Calculated properties

Compound & Symmetry & Theory & Remark & Hg3S2Se–Cd3S2Se mixing energy (C2 endmembers as reference) [meV atom⁻¹] \\
\hline
Cd2HgS2Se & P1, No. 1 & HISS+SOC & doubtful: it includes the strain energy of another functional's geometry & 17.68 \\